Si vacancy with added 4 H near the interface of SiO2 on the polar faces of 4H-SiC, 0.7 Å deep in 4H-SiC, interface 1, Si-face (0001) 4H-SiC/SiO2; HISS (remark: one site in one model; one charge is only metastable; its depth differs with its charge; the same calculation in HSE06 missed its lab check); transition level above valence band of 4H-SiC (+1/0): -3.27 eV